First-principles data

With RPBE, we obtain for WC in P-6m2 (WC-type structure, in biaxial tension in (0001), equal strains in the plane, free along its normal) (remark: not checked against measurements; in r2SCAN an instability sets in before the peak) an ideal biaxial strength (first maximum of the true stress) of 65.7 GPa and an engineering strain at the ideal biaxial strength of 18 %.